Calculated properties

| formula | case | method | remark | lower limit of log10 of the uptake-rate ratio Cu(110)/HfO$_{2}$ at 400 °C | lower limit of log10 of the uptake-rate ratio Cu(110)/HfO$_{2}$ at 550 °C | upper bound on log10 of the uptake-rate ratio, Cu(110) to HfO$_{2}$, at 400 °C | upper bound on log10 of the uptake-rate ratio, Cu(110) to HfO$_{2}$, at 550 °C |
|---|---|---|---|---|---|---|---|
| Cu(110) (clean) vs. a-HfO$_{2}$ (6.7 OH nm⁻²) | initial uptake of MoO2Cl2 with no inhibitor, precursor gas at 10 Pa | transition-state theory on rev-vdW-DF2//r2SCAN+rVV10 (no better than guessing on published processes) | this method missed its lab check on sticking probabilities; first steps on ideal surfaces, not a film's selectivity; one patch of a glass that a learned potential made; the limits are for a further step that takes 1 s or no time; this approach missed its lab check on selectivity; uptake on Cu(110) may be too high | -1.6 | -4.0 | 0.1 | 0.4 |